DFT results

compound & symmetry & theory & result \\
\hline
CsCl-type IrAl & - & PBEsol+SOC & mean density of states in a window of roughly ±0.2 eV centred on E_F 0.247 states/eV per atom \\
YNi2Ge & R-3m & r2SCAN-L & mean density of states in a window of roughly ±0.2 eV centred on E_F 0.617 states/eV per atom; mean carrier speed at the Fermi energy 5.106 10⁵ m/s \\